Simulation summary

crystal & space group & functional & formation energy per atom [eV/atom] \\
\hline
ordered Cu2Sn0.5Si0.5Te3 & Cm & MACE-MPA-0 (machine-learned potential) & -0.14 \\